Calculated properties

Task: estimate the r2SCAN result for the Mg4Pt2GaSi(11-20) surface (space group P-6m2, no. 187) (thickness t = 4.3 Å).
Answer: γ_surf 1.2 J/m²

Task: estimate the PBEsol result for the (100) surface of Ta4Nb4Mo (space group I4/mmm) (9.8 Å film).
Answer: work function Φ 3.8 eV

Q: What does PBEsol give for substitutional zinc on the indium site (Zn_In) in Sc3InS (space group R-3m, no. 166) (sublattice concentration 1/7)?
A: The DOS near E_F (about ±0.4 eV) is 0.553 states/eV per atom.

Q: What does LAK give for a free-standing 2D crystal of CdSn2O2Br2?
A: The ionization energy is 6.1 eV.

Task: estimate the v2-sregTM result for vanadium (V) (space group Fd-3m, no. 227).
Answer: DOS near E_F (about ±0.2 eV) 1.474 states/eV per atom

Task: estimate the AM05 result for substitutional gallium on the germanium site (Ga_Ge) (site 1 of 3) in Ge5Si7 (space group P2, no. 3) (sublattice concentration 1/10) (remark: doubtful: it includes the strain energy of another functional's geometry).
Answer: substitutional energy 0.4 eV

Q: What does PBEsol give for Cl substituting for O (site 2 of 4) in SrCaRu2O6 (space group Amm2) (1 in 18)?
A: The substitutional energy is 2.7 eV.

Task: estimate the r2SCAN result for Ni4Au2CuAgPb8 (space group C2/m, no. 12).
Answer: DOS near E_F (about ±0.4 eV) 0.543 states/eV per atom and enthalpy of mixing ΔH_mix from the P2/m end members Ni2AuAgPb4 and Ni2AuCuPb4 2.458 meV atom⁻¹

Q: What does r²SCAN+SOC give for TiV3Mo4Pd4 (space group I4mm, no. 107)?
A: The volume per atom is 15 Å³ per atom.

Task: estimate the r²SCAN+SOC result for the body-centered cubic gold(311) surface (thickness t = 6.4 Å) (remark: doubtful: it includes the strain energy of another functional's geometry).
Answer: γ_surf 1.0 J/m²
When Au (Fm-3m) is measured, the mean surface energy is 1.35 J/m².

Task: estimate the r2SCAN result for neutral interstitial europium (Eu_i) in monazite-type europium phosphate (supercell of 24 atoms).
Answer: DOS near E_F (about ±0.4 eV) 0.556 states/eV per atom, spin polarization near the Fermi level 100 %, net spin magnetisation per cell 33 μ_B and largest local spin magnetic moment μ_spin 6.489 μ_B

Q: What does LAK give for the (110) surface of Na2LiRhH6 (space group Fm-3m) (10.2 Å film)?
A: The CBM depth below vacuum is 2.4 eV.

Q: What does r2SCAN give for AlGa3As3Sb (space group Cm)?
A: The heat of formation is -0.4 eV per atom.

Task: estimate the PBEsol result for the (001) surface of silver sulfite (Ag2SO3) (space group P21/c, no. 14) (thickness t = 9.4 Å).
Answer: γ_surf 0.3 J/m²

Q: What does HSE12s give for the Na2Li2SrP2(11-20) surface (space group R-3m, no. 166) (thickness t = 8.8 Å)?
A: The calculated E_gap is 1.4 eV.

Q: What does rev-vdW-DF2 give for the Au2Al(110) surface (space group Fm-3m, no. 225) (thickness t = 4.2 Å) (remark: doubtful: it includes the strain energy of another functional's geometry)?
A: The γ_surf is 1.0 J/m².